Simulation summary

Zr2NiAs2(10-12) slab [P63/mmc, no. 194], spin-paired calculation | r2SCAN+rVV10 | WF 3.78 eV
SrCu2S2 [I41/amd, no. 141] | hybrid DFT (HSE06) | calculated VBM–CBM gap 3.07 eV
Cu12(NO4)(PO4)3 [P3m1, no. 156] | r2SCANh | V/N 11.1 A^3/atom
SrCaLaBiO6 [Pc] | hybrid DFT (HSE06) | calculated VBM–CBM gap 4.00 eV
VMo2C2 [P-3m1, no. 164], spin-paired calculation | DFT (r2SCAN) | density 8.07 g/cm3 | energy of cohesion 6.53 eV atom⁻¹ | density of states at the Fermi level 0.478 per eV per atom
Pd4Cu5Si(02-1) slab [P-1, no. 2] | DFT (r2SCAN) | WF 4.87 eV
La2H4Se [P-3m1] | DFT (r2SCAN) | calculated smallest direct gap 1.18 eV
KNa2AsO4 [I-42m, no. 121] | DFT (r2SCAN) | net magnetic moment μ 0.00 Bohr magnetons per atom
Ta2PdS6 [C2/m] | r2SCAN+rVV10 | isolated-layer ionization energy IE (work function if metallic) 5.69 eV | vacuum level difference across the freestanding monolayer 0.00 eV | calculated band gap shift of the free-standing single layer relative to the bulk 0.00 eV | net magnetic moment per unit area of a freestanding monolayer 0 μB per nm² | E_exf per unit area 22.4 meV/Å²
PtGe2Si21O48 [C2] | DFT (r2SCAN) (remark: the magnetic order is undecided) | maximum atomic magnetic moment μ_max 0.68 μ_B | magnetisation μ_0M 0.02 T | energy advantage of parallel spin alignment over the best alternative arrangement 0.0 meV per magnetic atom
CaSc5Pd6 [Cmmm, no. 65], neutral Sc-site vacancy | DFT (r2SCAN) | ΔM_tot per vacancy 0.00 μ_B
PrMnO4 [P21/c, no. 14] | r2SCAN+rVV10 | m*_DOS,e 4.11 m_e | hole density-of-states effective mass 2.18 m_e | minimum CB to CB+1 separation ΔE_min around the CBM 0.00 eV | m*_e along the lightest axis 1.90 m_e | effective electron mass m_n* in the direction of largest mass 10.16 m_e | energy of the lowest opposite-spin conduction state above the conduction band minimum 0.58 eV